At the EAM (force field) level, Co<sub>4</sub>Fe<sub>3</sub>Ni<sub>5</sub> (Pmm2, #25) shows a Hill-averaged shear modulus G<sub>H</sub> of 61.50 GPa, a modulus of elasticity (Hill average) of 163.6 GPa and a Poisson's ratio (Voigt–Reuss–Hill average) of 0.330.
According to PET-OMAD-S (machine-learned potential), AlAs<sub>2</sub>GaIn<sub>4</sub>P<sub>4</sub> (Cm, #8) has a Hill-averaged shear modulus G<sub>H</sub> of 31.77 GPa, a modulus of elasticity (Hill average) of 82.04 GPa, a max. Γ phonon freq. (computed cell) of 391.7 cm⁻¹, a ΔH<sub>mix</sub> relative to In<sub>4</sub>GaAlAs<sub>6</sub> (Cm) and In<sub>4</sub>GaAlP<sub>6</sub> (Cm) of 5.803 meV/atom, a Poisson's ratio (Voigt–Reuss–Hill average) of 0.291 and a H<sub>V</sub> (empirical estimate) of 4.797 GPa.
According to PET-OMat-S+D3(BJ) (machine-learned potential), As<sub>2</sub>In<sub>4</sub>PSb (P-42m, #111) has a Hill-averaged shear modulus G<sub>H</sub> of 24.60 GPa, a modulus of elasticity (Hill average) of 63.71 GPa, a max. Γ phonon freq. (computed cell) of 284.9 cm⁻¹, a ΔH<sub>mix</sub> relative to In<sub>4</sub>As<sub>3</sub>P (P-43m) and In<sub>4</sub>Sb<sub>3</sub>P (P-43m) of 11.92 meV/atom, a Poisson's ratio (Voigt–Reuss–Hill average) of 0.295 and a H<sub>V</sub> (empirical estimate) of 3.715 GPa.
According to PET-OMat-S (machine-learned potential), Co<sub>7</sub>Si<sub>6</sub>Zr<sub>4</sub> (Im-3m, #229) has a Hill-averaged shear modulus G<sub>H</sub> of 114.8 GPa, a modulus of elasticity (Hill average) of 282.9 GPa, a second-order elastic constant C<sub>11</sub> of 293.3 GPa, a second-order elastic constant C<sub>12</sub> of 117.0 GPa, a second-order elastic constant C<sub>44</sub> of 137.1 GPa and a Poisson's ratio (Voigt–Reuss–Hill average) of 0.232.
At the PBEsol level, Al<sub>2</sub>InP<sub>3</sub> (P3m1, #156) shows a Hill-averaged shear modulus G<sub>H</sub> of 40.34 GPa, a modulus of elasticity (Hill average) of 103.5 GPa, a second-order elastic constant C<sub>11</sub> of 140.8 GPa, a second-order elastic constant C<sub>12</sub> of 52.49 GPa, a second-order elastic constant C<sub>13</sub> of 43.84 GPa and a second-order elastic constant C<sub>33</sub> of 152.2 GPa.
According to PET-OMat-S (machine-learned potential), Hg<sub>2</sub>Mg<sub>2</sub>Te<sub>5</sub>Zn (Cm, #8) has a Hill-averaged shear modulus G<sub>H</sub> of 13.85 GPa, a modulus of elasticity (Hill average) of 36.70 GPa, a Poisson's ratio (Voigt–Reuss–Hill average) of 0.325, a longitudinal wave velocity of the polycrystalline aggregate of 3.096 km/s, a polycrystalline transverse sound velocity of 1.576 km/s and a Debye temperature derived from elastic moduli of 161.8 K.
At the MACE-MPA-0 (machine-learned potential) level, MgO<sub>6</sub>Si<sub>2</sub>Zn (R3, #146) shows a Hill-averaged shear modulus G<sub>H</sub> of 89.52 GPa, a modulus of elasticity (Hill average) of 230.1 GPa, a second-order elastic constant C<sub>11</sub> of 392.2 GPa, a second-order elastic constant C<sub>12</sub> of 142.0 GPa, a second-order elastic constant C<sub>13</sub> of 71.87 GPa and a second-order elastic constant C<sub>33</sub> of 288.1 GPa.
According to PET-OMAD-S (machine-learned potential), ScInAlN3 (P3m1) has a Hill-averaged shear modulus G<sub>H</sub> of 120.4 GPa, a modulus of elasticity (Hill average) of 303.2 GPa, a second-order elastic constant C<sub>11</sub> of 389.7 GPa, a second-order elastic constant C<sub>12</sub> of 135.9 GPa, a second-order elastic constant C<sub>13</sub> of 102.0 GPa and a second-order elastic constant C<sub>33</sub> of 431.9 GPa.